## Ba2MgZn3Al4 (P-4m2), neutral Ba vacancy, 30-atom cell
r2SCAN results
electronic density of states near the Fermi level (within about 0.4 eV): 0.500 states/eV per atom

## Nb₂FePd (P4/mmm, #123), (110) slab, 7.9-Å-thick slab
HISS results
remark: doubtful: it includes the strain energy of another functional's geometry
surface energy: 2.3 J/m^2

## Cd₃HgBeSTe₄ (Pm, #6)
HSE06 results
cell volume per atom: 31 Å3/atom

## RhPt3 (Pm-3m)
WC results
electronic density of states near the Fermi level (within about 0.2 eV): 1.806 states/eV per atom
mean magnitude of the group velocity on the Fermi surface: 3.458 10⁵ m/s

## InGa₂B₂P₅ (R3m, #160), Te-for-P substitution (site 5 of 5), 1 of 15 replaced
PET-OMAD-S (machine-learned potential) results
substitution energy E_sub: 1.4 eV

## Heusler YAg₂In, (110) slab, 9.7-Å-thick slab
LDA results
electronic density of states near the Fermi level (within about 0.2 eV): 0.616 states/eV per atom

## LaRu₂SiAs (I4mm, #107), neutral Ru monovacancy, 25-atom supercell
r2SCAN results
electronic density of states near the Fermi level (within about 0.4 eV): 0.468 states/eV per atom

## Mg₅Rh₆Si (Cmmm, #65)
SOGGA results
computed band gap: 0.0 eV